First-principles data

ZnGaAsS (R3m) by HSE06 with spin-orbit coupling where it matters, at 300 K -> density-of-states mass of the electrons in HSE06 0.13 mₑ
chalcopyrite ZnSnP2 (I-42d), carriers: electrons by HSE06 with spin-orbit coupling where it matters, at 300 K -> density-of-states mass of the electrons in HSE06 0.12 mₑ
double perovskite Ba$_2$ZnWO$_6$ by hybrid DFT (HSE06) -> density-of-states mass of the electrons in HSE06 3.63 mₑ, complexity factor of the electrons in HSE06 3.3, electron mass in HSE06, in the lightest direction 1.63 mₑ, electron mass in HSE06, in the heaviest direction 1.63 mₑ, least vertical distance from the electrons' band to the next, near its edge, in HSE06 0.59 eV, assured complexity factor of the electrons in HSE06 3.3
CaIn$_2$P$_2$ (P6$_3$/mmc) by HSE06 with spin-orbit coupling where it matters, at 300 K -> density-of-states mass of the electrons in HSE06 0.58 mₑ
zincblende Ge$_{0.5}$Si$_{0.5}$ by HSE06 with spin-orbit coupling where it matters, at 300 K -> density-of-states mass of the electrons in HSE06 1.14 mₑ
ZnIn$_2$SnSb$_4$ (I$\bar{4}$2m) by HSE06 with spin-orbit coupling where it matters, at 300 K -> density-of-states mass of the electrons in HSE06 0.01 mₑ
Cu2GaBS4 (I-4), carriers: electrons by HSE06 with spin-orbit coupling where it matters, at 300 K -> density-of-states mass of the electrons in HSE06 0.76 mₑ
CdSiSb2 (I-42d) by HSE06 with spin-orbit coupling where it matters, at 300 K -> density-of-states mass of the electrons in HSE06 0.06 mₑ
BiAl(BO₃)₂ (C2, No. 5) by HSE06 with spin-orbit coupling where it matters, at 300 K -> density-of-states mass of the electrons in HSE06 1.63 mₑ
orthorhombic antiperovskite Ba$_3$GeO by HSE06 with spin-orbit coupling where it matters, at 300 K -> density-of-states mass of the electrons in HSE06 0.39 mₑ
ZnHfN$_2$ (P3m1) by HSE06 with spin-orbit coupling where it matters, at 300 K -> density-of-states mass of the electrons in HSE06 3.95 mₑ
BeGeN$_2$ (Pna2$_1$), carriers: electrons by HSE06 with spin-orbit coupling where it matters, at 300 K -> density-of-states mass of the electrons in HSE06 0.37 mₑ
Tb2SnS5 (Pbam) by HSE06 with spin-orbit coupling where it matters, at 300 K (remark: without spin-orbit coupling) -> density-of-states mass of the electrons in HSE06 0.27 mₑ
SnP$_2$S$_6$ (R3), carriers: electrons by HSE06 with spin-orbit coupling where it matters, at 300 K -> density-of-states mass of the electrons in HSE06 0.49 mₑ
double perovskite Ba$_2$InNbO$_6$, carriers: electrons by HSE06 with spin-orbit coupling where it matters, at 300 K -> density-of-states mass of the electrons in HSE06 6.22 mₑ
Sr$_2$GaTaO$_6$ (I4/m) by hybrid DFT (HSE06) -> density-of-states mass of the electrons in HSE06 1.60 mₑ, complexity factor of the electrons in HSE06 1, electron mass in HSE06, in the lightest direction 1.12 mₑ, electron mass in HSE06, in the heaviest direction 2.02 mₑ, least vertical distance from the electrons' band to the next, near its edge, in HSE06 0.04 eV, assured complexity factor of the electrons in HSE06 1